Simulation summary

| Crystal | Symmetry | System | Method | Work function [eV] |
|---|---|---|---|---|
| orthorhombic Pd₅PtGeSi₂(010) surface | Amm2 | 16.7 Å thick film | r2SCAN+SOC | 4.66 |
| rhombohedral Ni₂PdPt(112̄0) surface | R3m | 4.0 Å thick film | r2SCAN | 4.59 |